{"compound": "isolated neutral Co–La atom pair", "system": "lowest electronic state found, relative to the separated-atom limit", "method": "scalar-relativistic r2SCAN", "remark": "not checked against measurements", "energy relative to the separated atoms at R = 0.3 Å [eV]": 9205.2, "energy relative to the separated atoms at R = 0.35 Å [eV]": 6168.7, "energy relative to the separated atoms at R = 0.4 Å [eV]": 4316.4, "energy relative to the separated atoms at R = 0.45 Å [eV]": 3038.6, "energy relative to the separated atoms at R = 0.5 Å [eV]": 2160.7, "energy relative to the separated atoms at R = 0.6 Å [eV]": 1171.1}
{"compound": "isolated neutral Ba–La atom pair", "system": "lowest electronic state found, relative to the separated-atom limit", "method": "scalar-relativistic r2SCAN", "remark": "not checked against measurements", "energy relative to the separated atoms at R = 0.35 Å [eV]": 11016.8, "energy relative to the separated atoms at R = 0.4 Å [eV]": 7588.2, "energy relative to the separated atoms at R = 0.45 Å [eV]": 5405.5, "energy relative to the separated atoms at R = 0.5 Å [eV]": 3829.7, "energy relative to the separated atoms at R = 0.6 Å [eV]": 2088.8, "energy relative to the separated atoms at R = 0.7 Å [eV]": 1265.9}
{"compound": "isolated neutral H–Os atom pair", "system": "lowest electronic state found, relative to the separated-atom limit", "method": "scalar-relativistic r2SCAN", "remark": "not checked against measurements; lacks spin-orbit coupling, which matters here", "energy relative to the separated atoms at R = 1 Å [eV]": 6.054, "energy relative to the separated atoms at R = 1.1 Å [eV]": 2.097, "energy relative to the separated atoms at R = 1.2 Å [eV]": -0.316, "energy relative to the separated atoms at R = 1.3 Å [eV]": -1.741}
{"compound": "isolated neutral C–Hg atom pair", "system": "lowest electronic state found, relative to the separated-atom limit", "method": "scalar-relativistic PBE0", "remark": "not checked against measurements", "energy relative to the separated atoms at R = 1.8 Å [eV]": -0.094, "energy relative to the separated atoms at R = 2 Å [eV]": -0.727}